Computed values

Within DFT-r2SCAN, the (11-20) surface of BaPdAgZn (R3m) (6.7 Å film) is found to have a DOS near EF (about ±0.2 eV) of 0.349 states/eV per atom.
Within DFT-PBEsol, CdSn4Te5 (I4/m, tetragonal) is found to have a DOS near EF (about ±0.2 eV) of 0.129 states/eV per atom, a G_Hill of 24.41 GPa, an E_VRH of 62.69 GPa, an elastic modulus C11 of 105.6 GPa, an elastic modulus C12 of 33.06 GPa and an elastic modulus C13 of 8.91 GPa.